At the DFT (PBEsol) level, Be_Zn in ZnO (1-in-18 replacement) shows a ΔE_sub of -2.2 eV.

At the HSE06 hybrid DFT level, Pb_P (site 2 of 2) in orthorhombic CdP2 (1-in-16 replacement) (remark: doubtful: it includes the strain energy of another functional's geometry) shows a ΔE_sub of 2.0 eV.

According to DFT-LDA, Sb_Si in MgCu2SiS2Se2 [Fmm2] (1-in-4 replacement) (remark: doubtful: it includes the strain energy of another functional's geometry) has a ΔE_sub of 2.3 eV.

According to DFT (PBEsol), Zr_Ti in HfTiN2O [I4mm] (1-in-5 replacement) has a ΔE_sub of -0.5 eV.

At the DFT (PBEsol) level, Ga_Sn (site 2 of 2) in SnSi3 [P-4m2] (1-in-6 replacement) shows a ΔE_sub of -0.1 eV.

According to PET-MAD-S 1.6 (machine-learned potential), Ti_Zr in Zr6PtPd [Pm-3] (1-in-24 replacement) has a ΔE_sub of 0.0 eV.

According to vdW-DF-C09, Co_Ir in LaCuIrGe2 [I-4m2] (1-in-5 replacement) (remark: doubtful: it includes the strain energy of another functional's geometry) has a ΔE_sub of 0.3 eV.

At the DFT (PBEsol) level, Pt_Ir in La2Ir2Ni [C2/m] (1-in-12 replacement) shows a ΔE_sub of -0.8 eV.